Calculations on gaseous NiH(iPr-amd)⁻ (doublet, anion of: (N,N'-diisopropylacetamidinato)hydridonickel) with ωB97X-D3(BJ) yield a zero-point energy E<sub>ZP</sub> of 6.741 eV. Calculations on gaseous Pt(CO)3(NMe3)⁺ (doublet, cation of: tricarbonyl(trimethylamine)platinum) with ωB97X-D3(BJ) yield a zero-point energy E<sub>ZP</sub> of 4.021 eV. Calculations on gaseous Hf(vinyl)(NMe2)3 (name: tris(dimethylamido)(vinyl)hafnium) with ωB97X-D3(BJ) yield a zero-point energy E<sub>ZP</sub> of 7.802 eV. Calculations on gaseous Mn(iPr-amd)2⁻ (septet, anion of: bis(N,N'-diisopropylacetamidinato)manganese) with ωB97X-D3(BJ) (remark: the ion is at best metastable) yield a zero-point energy E<sub>ZP</sub> of 13.309 eV. Calculations on gaseous RhCp(vtms)(CO) (name: carbonyl(cyclopentadienyl)(vinyltrimethylsilane)rhodium) with ωB97X-D3(BJ) yield a zero-point energy E<sub>ZP</sub> of 6.831 eV. With ωB97X-D3(BJ), we obtain for gaseous Sc(OH)(OiPr)2⁺ (doublet, cation of: hydroxodiisopropoxoscandium) a zero-point energy E<sub>ZP</sub> of 5.667 eV. Calculations on gaseous Ti(NMe2)3(OSiH3) (name: tris(dimethylamido)(siloxo)titanium) with ωB97X-D3(BJ) yield a zero-point energy E<sub>ZP</sub> of 7.519 eV. With ωB97X-D3(BJ), we obtain for gaseous Ti(OMe)4(NHMe2)⁺ (doublet, in loosely held pieces, cation of: (dimethylamine)tetramethoxotitanium) (remark: DFT may falsely share the charge between the ion's pieces) a zero-point energy E<sub>ZP</sub> of 7.071 eV. With ωB97X-D3(BJ), we obtain for gaseous P(NEt2)2(OH)⁺ (doublet, cation of: bis(diethylamino)(hydroxy)phosphine) a zero-point energy E<sub>ZP</sub> of 8.116 eV. Calculations on gaseous GaCl2(hmds)⁻ (doublet, anion of: (bis(trimethylsilyl)amido)dichlorogallium) with ωB97X-D3(BJ) yield a zero-point energy E<sub>ZP</sub> of 6.322 eV. Calculations on gaseous Ni(vtms)(CO)3⁺ (doublet, cation of: tricarbonyl(vinyltrimethylsilane)nickel) with ωB97X-D3(BJ) yield a zero-point energy E<sub>ZP</sub> of 4.892 eV. Calculations on gaseous CrO2(OH)(OtBu) (name: (tert-butoxo)(hydroxo)dioxochromium) with ωB97X-D3(BJ) yield a zero-point energy E<sub>ZP</sub> of 4.040 eV. Calculations on gaseous Nb(SiMe3)Cl4 (name: tetrachloro(trimethylsilyl)niobium) with ωB97X-D3(BJ) yield a zero-point energy E<sub>ZP</sub> of 3.222 eV. With ωB97X-D3(BJ), we obtain for gaseous Fe(dmbd)(CO)3 (name: tricarbonyl(2,3-dimethylbutadiene)iron) a zero-point energy E<sub>ZP</sub> of 4.688 eV. Calculations on gaseous Mg(tBu)2⁻ (doublet, anion of: bis(tert-butyl)magnesium) with ωB97X-D3(BJ) yield a zero-point energy E<sub>ZP</sub> of 6.488 eV. Calculations on gaseous Cu(nacnac)(NCMe)⁻ (doublet, anion of: (acetonitrile)(N,N'-dimethyl-2,4-pentanediiminato)copper) with ωB97X-D3(BJ) (remark: the ion is at best metastable) yield a zero-point energy E<sub>ZP</sub> of 6.472 eV. Calculations on gaseous SiMe3(hfac) (name: (hexafluoroacetylacetonato)trimethylsilane) with ωB97X-D3(BJ) yield a zero-point energy E<sub>ZP</sub> of 4.897 eV. Calculations on gaseous YCl2(NHtBu)⁺ (doublet, rearranged, cation of: (tert-butylamido)dichloroyttrium) with ωB97X-D3(BJ) yield a zero-point energy E<sub>ZP</sub> of 3.796 eV. Calculations on gaseous SnCl3(hfac)⁺ (doublet, cation of: trichloro(hexafluoroacetylacetonato)tin) with ωB97X-D3(BJ) yield a zero-point energy E<sub>ZP</sub> of 1.905 eV. With ωB97X-D3(BJ), we obtain for gaseous W(CO)5(py)⁺ (doublet, cation of: pentacarbonyl(pyridine)tungsten) a zero-point energy E<sub>ZP</sub> of 3.616 eV. Calculations on gaseous Mo(NH3)⁻ (sextet, in loosely held pieces, anion of: amminemolybdenum) with ωB97X-D3(BJ) yield a zero-point energy E<sub>ZP</sub> of 0.953 eV, a minimum harmonic frequency ω<sub>min</sub> of 61 1/cm and a highest harmonic vibrational frequency of 3568 1/cm. With ωB97X-D3(BJ), we obtain for gaseous Co(CF3)(CO)4 (name: tetracarbonyl(trifluoromethyl)cobalt) a zero-point energy E<sub>ZP</sub> of 1.302 eV. With ωB97X-D3(BJ), we obtain for gaseous YCp2(SH)⁻ (doublet, anion of: bis(cyclopentadienyl)(sulfanyl)yttrium) a zero-point energy E<sub>ZP</sub> of 4.793 eV. Calculations on gaseous ScEt2(NH2)⁻ (doublet, rearranged, anion of: amidodiethylscandium) with ωB97X-D3(BJ) yield a zero-point energy E<sub>ZP</sub> of 4.037 eV.